Computed values

bromine-passivated silicon (001) surface with 2×1 periodicity, neutral N atom on Si's site, 2.36 nm² cell by HSE06-D3(BJ)//r²SCAN+rVV10 (remark: r2SCAN+rVV10 missed its lab check; includes a rearrangement of the surface) => layer-9-to-layer-3 segregation energy, inter-row position, negative values favour segregation 0.24 eV, segregation energy from the ninth to the third atomic layer (under a dimer row), negative if favourable -0.45 eV, segregation energy from layer 9 to layer 4 (between dimer rows), negative if favorable 0.22 eV, segregation energy from layer 9 to layer 4 (beneath a dimer row), negative if favorable -0.31 eV, sixth-layer segregation energy, referenced to the ninth layer, negative if favourable 0.01 eV